Calculated properties

HSE06 hybrid DFT predicts that Si on La's site next to a vacancy of O in hexagonal La2O3 (P-3m1) (charge +2, spin 1/2, on the O site with 6 La at a mean 2.73 Å, about Cs symmetry, nucleus: O with 1 Si at 1.65 Å and 3 La at 2.65 to 2.84 Å, 5.35 Å from the atom with the most spin, mean of 2 alike) has a ¹⁷O HFC principal value A_ii (lowest in magnitude) of -5.31 MHz, an intermediate-magnitude principal value of the ¹⁷O hyperfine tensor of -5.46 MHz, an oxygen-17 hyperfine interaction tensor eigenvalue farthest from zero of -9.24 MHz and an A_iso^core(¹⁷O) of 0.85 MHz.
B2GP-PLYP-D3(BJ)//ωB97X-D3(BJ) predicts that gaseous MoCl3(NCMe)2⁻ (quintet, in loosely held pieces, anion of: bis(acetonitrile)trichloromolybdenum) (remark: the singlet is spin-contaminated, so the true gap may differ much; a ground state's spin is unsure) has a quintet-to-singlet electronic energy change of 0.17 eV.
DD-PBE0 on HSE06 geometries gives a pair made of a B-for-Si substitution and a Mg-for-Si substitution in 4H-SiC (4H polytype, charge -2, spin 1/2, on the quasi-cubic site of Si and the quasi-cubic site of Si, about C1 symmetry, nucleus: Mg with 4 C at 2.07 to 2.20 Å, part of the defect, 2.2 Å from the atom with the most spin) an e²qQ/h for ²⁵Mg of 13.7 MHz and a spin density integrated over the atom's Voronoi cell of 0.061 electrons.
PBEsol on HSE06 geometries predicts that a Co-for-Ti substitution in anatase (TiO2) (charge -2, spin 3/2, about C2 symmetry, nucleus: Ti with 6 O at 1.83 to 2.00 Å, 3.76 Å from the atom with the most spin, mean of 2 alike) (remark: another electronic state than HSE06's) has a spin density integrated over the atom's Voronoi cell of 0.017 electrons.
HSE06-D3(BJ)//r²SCAN+rVV10 predicts that the reaction H2O(g) + C2H5* → OH* + C2H6(g) (exchange with a surface group; the molecule's H atom bonds to the surface group's C atom, and the rest of the molecule stays on the surface) at a surface Ga atom on otherwise unpassivated GaN(11-20) surface (H on an adjacent N, 1.14 nm² surface cell) (remark: not checked against measurements) has an adsorption energy of the reactant before it reacts (negative values mean binding) of -1.48 eV, a reaction energy with both reactants and products at infinite separation of -0.05 eV, a reaction energy from separated reactants to separated products, best site found of -0.85 eV, an E(adsorbed products) − E(separated reactants), before desorption of -0.61 eV and a ΔE_des of the gaseous product of 0.56 eV.
r2SCAN meta-GGA predicts that F-43m SiGe containing 3.7×10²⁰ cm⁻³ of Be_Si defects (1.56% of Si sites) (long-range-ordered alloy, regularly spaced neutral dopants, constrained to the pristine r2SCAN cell, no SO coupling) (remark: the same calculation in HSE06 missed its lab check) has an optical (conductivity) effective mass of holes of 0.328 mₑ and an intraband plasma frequency of 1.75 eV.
dielectric-dependent range-separated hybrid r²SCAN predicts that Al_S point defect in suspended monolayer 1T-HfS2 (remark: a shallow level, mostly set by the cell's size; depends on the cell's size; such values missed their lab check) has a (0/+) CTL above the VBM of 2.39 eV, a (0/+) CTL below the CBM of 0.67 eV and a vacuum-referenced (+1/0) charge transition level of -5.11 eV.
binary-encounter-Bethe (BEB) theory on G0W0 levels//ωB97X-D3(BJ) gives gaseous Rh(acac)(cod) (name: (acetylacetonato)(1,5-cyclooctadiene)rhodium) (remark: not checked against measurements) a total electron-impact ionization cross section at the peak of 46.3 Å² and an energy of the electron-impact ionisation cross-section maximum of 74 eV.